First-principles data

We ran PBE0 on nitrogen at the oxygen position (NO) (4-fold site) in ordered Sn0.5Si0.5O2 (Cmmm) (12.5% N doping) and found that its theoretical widest gap near the Fermi level is 3.822 eV, its theoretical gap between filled and empty levels is 3.822 eV, its net spin moment of the cell is 1 μB and its largest spin moment on one atom is 0.632 μB.
We ran DFT-PBEsol on aluminum at the zinc position (AlZn) in ordered Mg0.75Zn0.25O (Pm-3m) (site fraction 1/8) and found that its theoretical widest gap near the Fermi level is 2.053 eV and its theoretical gap between filled and empty levels is 0.000 eV.